## monoclinic Ba4Mg(CN2)4F2 [No. 14]
r2SCAN meta-GGA results
electrons per atom (filled shells, F 2p): 5.8
band centre from the valence band top (filled shells, F 2p): -3.85 eV

## hexagonal Y-Au-In compound Y8AuIn3 [No. 186]
r2SCAN meta-GGA results
electrons per atom (filled shells, In 5p): 2.6
band centre from the Fermi level (filled shells, In 5p): -1.87 eV